Calculated properties

formula, symmetry, system, method, remark, result
CeNi2P2, I4/mmm, "neutral V_P, 25-atom supercell", r2SCAN meta-GGA, "doubtful: the average over energy may be far from the value at the Fermi level itself, and can even change the other way", density of states N(E) averaged over approximately E_F ± 0.4 eV 1.390 states/eV per atom
W2Mo9, C2/m, -, SevenNet-l3i5 (machine-learned potential), without LO-TO splitting, ω_max(Γ) 208 cm^-1
IrSn, P-3m1, "Sb_Ir, substituted fraction x = 1/18", HSE06 hybrid DFT, -, density of states N(E) averaged over approximately E_F ± 0.4 eV 0.313 states/eV per atom
KAu3Sn3, Pmmn, "(100) surface, 7.0 Å film", r2SCAN meta-GGA, -, average distance from each atom to its closest neighbor 2.834 Å; vertical distance between the film's topmost and bottommost nuclei 5.470 Å; min. internuclear distance 2.714 Å
SrZn2F6, C2/m, "neutral Cu_i, 36 atoms per supercell, pure elements as reference", r²SCAN+D3(BJ)-ATM, -, formation enthalpy 3.9 eV
Sc6RhAs2, P-62m, -, SevenNet-0 (machine-learned potential), -, polycrystalline shear modulus in the Voigt-Reuss-Hill approximation 15.95 GPa; Young's modulus E in the Hill approximation 44.93 GPa; elastic stiffness constant C11 118.1 GPa; elastic stiffness constant C12 77.34 GPa; elastic stiffness constant C13 65.43 GPa; elastic stiffness constant C33 93.79 GPa
RhSb3Se8, R-3m, -, SevenNet-0 (machine-learned potential), doubtful: it includes the strain energy of another functional's geometry, ΔE_f -0.2 eV/atom
Ta2PdSe6, C2/m, -, HSE12s, -, density of states N(E) averaged over approximately E_F ± 0.4 eV 0.115 states/eV per atom
Ti2Mo3Si3 (0 1 0) surface, Ibam, t_film = 9.7 Å, vdW-DF3-opt1, -, WF 4.7 eV
Sn3PtS6Te2, Cm, "neutral S vacancy (site 1 of 4), 24-atom cell, from the pure elements", PET-OMAD-S (machine-learned potential), -, formation enthalpy 1.7 eV
Li2HgHF6, C2/m, "neutral Li vacancy, 30-atom cell", r2SCAN meta-GGA, -, density of states N(E) averaged over approximately E_F ± 0.4 eV 0.239 states/eV per atom
Na2Fe2OSe2, I4/mmm, -, DFT (PBEsol), -, magnetic moment per atom 1.1 Bohr magnetons per atom